Formula & Symmetry & Case & Method & Remark & Result \\
\hline
monoclinic HfO$_{2}$ & P2$_{1}$/c, monoclinic & Al$_{\mathrm{Hf}}$-H$_{\mathrm{i}}$ complex, spin-polarized, total moment 1 μB at charge state -1 and 0 μB at charge state -2, not the lowest-energy structure but a metastable one at charge state -1 & HSE06 hybrid DFT & one charge is never the lowest (negative U); it has rearranged away from the named sites; one vibration describes it poorly; such values missed their lab check & S$_{HR}$ in charge state -1, from the geometry of charge state -2 49; effective mode energy in charge state -1, one-dimensional -1/-2 configuration coordinate 29 meV; S$_{HR}$ in charge state -2, from the geometry of charge state -1 46; effective mode energy in charge state -2, one-dimensional -1/-2 configuration coordinate 40 meV; full width at half maximum of the emission band at 0 K for electron capture at charge -1 0.59 eV \\
α-quartz SiO$_{2}$ & - & B$_{\mathrm{Si}}$ center, total magnetic moment 1 μB for q = 0 and 0 μB for q = -1 & DD-r2SCAN & one vibration describes it poorly; such values missed their lab check & S$_{HR}$ in charge state 0, from the geometry of charge state -1 57; effective mode energy in charge state 0, one-dimensional 0/-1 configuration coordinate 28 meV; S$_{HR}$ in charge state -1, from the geometry of charge state 0 38; effective mode energy in charge state -1, one-dimensional 0/-1 configuration coordinate 67 meV; full width at half maximum of the emission band at 0 K for electron capture at charge 0 0.60 eV \\